Eu3Al2P4 (space group C2/c, #15), (101) surface plane, Al-terminated, with P beneath by r2SCAN → tensile surface stress averaged over directions 0.2 N/m
ZrSe3 (space group Cmcm), (130) surface, ending in Se over Se (out of ZrSe), Zr (out of ZrSe), Se and Se by r2SCAN+rVV10 → tensile surface stress averaged over directions 0.3 N/m